H interstitial in amorphous In-Sn-Zn-O (In:Sn:Zn = 3:1:2), 145-atom sample no. 3, Fermi level at the conduction band minimum, against ½H2 by HSE06 (remark: a learned potential made the glass; not checked against measurements) => lowest defect formation energy over all sites, charge state +1 -1.34 eV, lowest formation energy over sites at charge -1, considering only hydride configurations at -1 1.21 eV, formation energy of a hydroxyl with two nearby trapped electrons at the most stable site in charge state -1 0.23 eV
H interstitial in amorphous In-W-Zn-O (In:W:Zn = 3:1:2), 155-atom sample no. 5, Fermi level at the conduction band minimum, against ½H2 by HISS (remark: a learned potential made the glass; not checked against measurements) => lowest defect formation energy over all sites, charge state +1 -0.29 eV, lowest formation energy over sites at charge -1, considering only hydride configurations at -1 -0.48 eV
H_i defect in amorphous In-W oxide, cation ratio In:W = 5:1, 165-atom sample no. 5, Fermi level at the conduction band minimum, against ½H2 by HSE06 (remark: a learned potential made the glass; not checked against measurements) => lowest defect formation energy over all sites, charge state +1 -0.73 eV, lowest formation energy over sites at charge -1, considering only hydride configurations at -1 0.42 eV, formation energy of a hydroxyl with two nearby trapped electrons at the most stable site in charge state -1 -0.22 eV